Calculated properties

HSE06 on r²SCAN geometries predicts that an In atom (bonded to 4 O and 1 H; to 5 O without the defect; 1.88 Å from the defect) at an O vacancy holding one H (charge +1; as H on metal; the missing O was bonded to 2 In and 1 Zn; nearest metals In at 2.1 Å, In at 2.1 Å, Zn at 2.3 Å, Ga at 2.9 Å and Zn at 3.1 Å) in non-crystalline InGaZnO4 (remark: such values missed their lab check, which had only other elements; a learned potential made the glass; the structure isn't a minimum in HSE06) has a ¹¹⁵In nuclear quadrupole coupling constant (C_Q) of 298 MHz.